First-principles data

Compound  Space group  System  Functional  Result
trigonal ZnCdSe₂  P3m1, #156  -2.4% biaxial strain in the (0001) plane  PBEsol  lattice constant a 4.029 Å; lattice constant c 6.962 Å; density 5.696 g/cm³; mean distance to the nearest neighbour 2.475 Å; shortest distance from Zn to its first shell of neighbours 2.429 Å; longest distance from Zn to its first shell of neighbours 2.459 Å
ZrMoCN  R3m  at 12 GPa  r2SCAN  lattice constant a 3.143 Å; lattice constant c 15.29 Å; density 8.116 g/cm³; mean distance to the nearest neighbour 2.188 Å; shortest distance from Zr to its first shell of neighbours 2.243 Å; longest distance from Zr to its first shell of neighbours 2.245 Å
monoclinic Zr₂IClBr₄  Cm, #8  -  HSE06+D3  lattice constant a 7.239 Å; lattice constant b 12.03 Å; lattice constant c 6.287 Å; density 4.030 g/cm³; mean distance to the nearest neighbour 2.668 Å
FePt6Ni  P4/mmm  -  PBEsol  lattice constant a 5.432 Å; lattice constant c 7.663 Å; density 18.88 g/cm³; mean distance to the nearest neighbour 2.712 Å; shortest distance from Fe to its first shell of neighbours 2.711 Å; longest distance from Fe to its first shell of neighbours 2.716 Å